First-principles data

Within PBE+D3(BJ), Bi substituting for Se in InSbSeTe2 (R3m) (14.3% Bi) is found to have a calculated gap between filled and empty levels of 0.000 eV.
Within DFT (PBEsol), the (11-20) surface of ScAlO3 (R3c) (7.6 Å film) is found to have a mean distance to the nearest neighbour of 1.896 Å, a distance between the film's outermost nuclei of 6.661 Å and a shortest distance between two atoms of 1.804 Å.
Within DFT (PBE), selenium on the iodine site in tetragonal AgI (silver(I) iodide) (I-4m2) (doped at 1 in 16, biaxially strained by +3% in the (001) plane) (remark: doubtful) is found to have a net spin moment of the cell of 0.259 μB and a largest spin moment on one atom of 0.044 μB.
tetragonal InN3ScY (I4mm) was studied in DFT (r2SCAN) (remark: doubtful), where its electron effective mass equals 0.34 electron masses.
A neutral missing arsenic atom in wurtzite gallium(III) arsenide (calculated in a cell of 36 atoms) was studied in DFT (LDA) (remark: doubtful), where its net spin moment of the cell equals 0.219 μB and its largest spin moment on one atom equals 0.013 μB.
Within GFN1-xTB (tight binding), In5P2As3 (C2) is found to have a volume of 27.4 Å³ per atom.
Within PET-MAD-S 1.6 (machine-learned potential), Ge5STe4 (Cm) is found to have a formation energy of -0.06 eV per atom.
Within DFT (PBE), a neutral lithium-on-aluminum antisite in monoclinic Al2GaLi3O6 (C2/m) (calculated in a cell of 36 atoms) is found to have a net spin moment of the cell of 2 μB and a largest spin moment on one atom of 0.162 μB.
Pt4InSb (C2/m) was studied in DFT (PBEsol), where its formation energy equals -0.24 eV per atom.
Nb substituting for Zr (site 1 of 2) in HfZr2N3 (P-3m1) (25% Nb) was studied in DFT (LDA), where its density of states within about 0.4 eV of the Fermi level equals 0.297 states/eV per atom.
Sc2YInO6 (R3) was studied in DFT (PBEsol), where its electron effective mass equals 0.52 electron masses.
monoclinic Si4TaW (C2/m) was studied in DFT (r2SCAN), where its density of states within about 0.4 eV of the Fermi level equals 0.232 states/eV per atom.